DFT results

Calculations on an O atom (in C6H14O3V; bonded to V; accepting an H bond from O) of the adsorbed product of the step O-H* + VO(OiPr)3 → O-VO(OiPr)2* + iPrOH on hydroxylated α-Al2O3(0001), with 15.3 bridging OH per nm² (coverage 0.73 per nm²) with r2SCAN on r2SCAN+rVV10 geometries (remark: the product may have lower forms) yield a ground-state Bader charge of O of -0.82 e.